{"compound": "Cr2 O6 V1(001)", "space_group": "P42/mnm, tetragonal", "system": "12.8 Å thick", "method": "DFT (PBEsol)", "calculated energy gap [eV]": 0.00}
{"compound": "WC-type NbN(11-20)", "system": "7.4 Å thick", "method": "r2SCAN meta-GGA", "WF [eV]": 4.12, "experimental value": "NbN (phase not stated): work function 3.92 eV"}
{"compound": "Al1 N2 Sc1", "space_group": "R3m, rhombohedral", "method": "DFT (PBEsol)", "calculated widest DOS gap near the Fermi level E_F [eV]": 2.917, "calculated energy gap between occupied and unoccupied states [eV]": 2.917}
{"compound": "cubic InN(110)", "system": "10.6 Å thick", "method": "HSE06 hybrid DFT", "calculated energy gap [eV]": 1.11, "experimental value": "bulk InN (zincblende, F-43m): band gap 0.61 eV (direct)"}
{"compound": "ZrSiC2", "space_group": "R3m", "system": "neutral O interstitial, 64-atom cell, from the pure elements", "method": "r2SCAN meta-GGA", "ΔE_f [eV]": -2.75}
{"compound": "Ca1 Ge1 Si1", "space_group": "R3m, rhombohedral", "method": "DFT-LDA", "D(E) averaged from about 0.4 eV below to about 0.4 eV above E_F [states/eV per atom]": 0.257}
{"compound": "TaSi5Ge6", "space_group": "P-4m2", "system": "neutral Ta interstitial, 24-atom cell", "method": "GFN1-xTB (tight binding)", "D(E) averaged from about 0.4 eV below to about 0.4 eV above E_F [states/eV per atom]": 0.533}
{"compound": "ScGaN2", "space_group": "P3m1", "system": "(11-20) surface, 10.1 Å film", "method": "HSE06 hybrid DFT", "calculated minimum vertical band gap [eV]": 3.008}
{"compound": "half-Heusler NiMnSb", "method": "DFT-LDA", "remark": "doubtful: the average over energy may be far from the value at the Fermi level itself, and can even change the other way", "degree of spin polarisation around E_F [%]": 92.12}
{"compound": "Co7 Ge6 Hf4", "space_group": "Im-3m, cubic", "system": "Zn_Co (6-fold site), 1 of 14 replaced", "method": "DFT (PBEsol)", "cell length a [Å]": 7.788, "average distance from the dopant site to its 6 nearest neighbors [Å]": 2.559, "lattice volume change on a per-atom basis [%]": 1.960}
{"compound": "Al2 In3 P5", "space_group": "R3m, rhombohedral", "method": "DFT (PBE)", "V/N [Å3/atom]": 24.1}
{"compound": "C1 Hf1 N1 Zr1", "space_group": "P4/mmm, tetragonal", "system": "N_i⁰, 32-atom simulation cell, with respect to the elemental phases", "method": "DFT (PBE)", "remark": "doubtful: it includes the strain energy of another functional's geometry", "ΔE_f [eV]": 2.84}
{"compound": "In2GaAlSe3S3", "space_group": "P1", "method": "PBE+D4+SOC", "E_mix (ref. In2GaAlSe6 and In2GaAlS6, both R3) [meV/atom]": 10.56}
{"compound": "wurtzite SiGe", "method": "PET-OMAD-S (machine-learned potential)", "V/N [Å3/atom]": 21.2}
{"compound": "Hf2 N4 Ti1 Zr1", "space_group": "P2/m, monoclinic", "system": "O_N (next to 3 Hf, 2 Ti and 1 Zr), 6.25% O-doped", "method": "SCAN", "D(E) averaged from about 0.4 eV below to about 0.4 eV above E_F [states/eV per atom]": 0.349}
{"compound": "C4 Cd1 N4 S4 Zn1", "space_group": "I-4, tetragonal", "system": "v_C⁰, 28-atom simulation cell, with respect to the elemental phases", "method": "DFT (PBEsol)", "ΔE_f [eV]": 1.86}
{"compound": "β-Bi2O3(001)", "system": "11.1 Å thick", "method": "DFT (PBEsol)", "VBM depth below vacuum [eV]": 6.57}
{"compound": "zinc-blende CdSe", "space_group": "F-43m", "system": "(110) surface, 10.8 Å film", "method": "HSE06@PBE", "calculated minimum vertical band gap [eV]": 2.013, "experimental value": "bulk CdSe (sphalerite, F-43m): band gap 1.7 eV (300 K, direct)"}
{"compound": "TaAl3", "system": "(100) film, about 8 Å thick, with In for the outermost Al", "method": "DFT (PBEsol)", "WF [eV]": 4.17}
{"compound": "Ga1 In1 P2(11-20)", "space_group": "P3m1, trigonal", "system": "8.0 Å thick", "method": "r2SCAN meta-GGA", "electron affinity [eV]": 3.71}
{"compound": "Ni1 Si2 Ti1", "space_group": "Pmn21, orthorhombic", "method": "DFT-LDA", "enthalpy of formation [eV per atom]": -0.59}
{"compound": "Pd1 Pt1 Si1", "space_group": "I-4m2, tetragonal", "system": "Au_Pt, 1 of 8 replaced", "method": "MACE-MPA-0 (machine-learned potential)", "remark": "doubtful", "substitution energy E_sub [eV]": 1.36}
{"compound": "Ga2NP", "space_group": "P3m1", "system": "neutral Ga vacancy (next to 4 N), 32-atom cell, from the pure elements", "method": "r2SCAN meta-GGA", "ΔE_f [eV]": 4.65}
{"compound": "SnGe", "space_group": "P63mc", "system": "neutral Sn-on-Ge antisite, 36-atom cell", "method": "DFT (PBE)", "D(E) averaged from about 0.4 eV below to about 0.4 eV above E_F [states/eV per atom]": 0.091}